- Ge1 In1 La1 S4 [No. 4], zirconium on the lanthanum site, in the growth environment that most promotes this defect: r2SCAN+rVV10 with HSE06 band edges defect formation energy E^f for a mid-gap Fermi level 0.96 eV
- Zr8Si [I4/mmm], (110) surface, ending in 2 Zr over Zr: r²SCAN WF 4.08 eV
- ordered CdSn₀.₅Ge₀.₅P₂ [No. 82], (101) face, terminated by half a plane of Cd, with P beneath and, on the other side, terminated by half a plane of Cd, with P and Ge beneath: r²SCAN mean E_surf 0.92 J m-2, average of the principal surface stresses (mean of both faces, tension positive) 0.4 N/m
- ordered AgIn₀.₅Ga₀.₅O₂ [No. 164], hydrogen interstitial, at the chemical potentials of the host's decomposition phases: r2SCAN with HSE06 band edges formation energy at the VBM for charge state +1 0.22 eV, formation energy at the VBM for charge state 0 1.92 eV